According to HSE06, H6K2Zr [#189] (remark: without LO-TO splitting) has a highest Γ-point phonon frequency of 1399 cm^-1.
At the PBEsol level, KSbTe2 [#160] (remark: doubtful) shows a mean high-frequency relative permittivity of 13.71 and a direction-averaged n(0) of 3.703.
At the r2SCAN level, Mn2Hg2STe3 [R3m] shows an average DOS within approximately ±0.2 eV of the Fermi level of 0.059 states/eV per atom, a degree of spin polarisation around EF of 52.13 % and a largest local magnetic moment (spin contribution) of 4.544 μ_B.
According to SCAN, NbP2 [#12] (remark: doubtful: it includes the strain energy of another functional's geometry) has a formation energy per atom of -0.75 eV/atom.